Simulation summary

DFT-HSE06 predicts that hexagonal Zr<sub>3</sub>IrRh<sub>2</sub>Zn<sub>3</sub> [P-62m] (remark: doubtful: it includes the strain energy of another functional's geometry) has a formation energy of -0.72 eV per atom. PET-OMat-S (machine-learned potential) predicts that monoclinic BaIn<sub>3</sub>Bi<sub>2</sub> (110) [C2/m] (10.6 Å film) has a surface energy of 0.25 J/m². HSE03 gives monoclinic BaCu<sub>2</sub>O<sub>3</sub> [P2/m] a calculated band gap of 0.00 eV. DFT-r2SCAN predicts that the (001) surface of InNiO3 [Pnma] (10.2 Å film) has a mean distance to the nearest neighbour of 1.952 Å, a distance between the film's outermost nuclei of 9.303 Å and a shortest distance between two atoms of 1.874 Å.